crystal & space group & system & theory & work function [eV] \\
\hline
Ni2AgAl3 & P4/mmm & (110) surface, 8.1 Å film & r2SCAN meta-GGA & 4.68 \\
Hf2Ti2N3 & C2/m & (001) surface, 15.2 Å film & HSE06 hybrid DFT & 3.39 \\
Ni3CuAl2 & P4/mmm, No. 123 & (110)-oriented surface, 4.1-Å-thick slab & MS-B86bl & 4.62 \\
HfSn2S3Se3 & - & point defect V_S× (next to 1 Hf and 2 Sn) in a sheet, 27-atom simulation cell & r2SCAN meta-GGA & 5.08 \\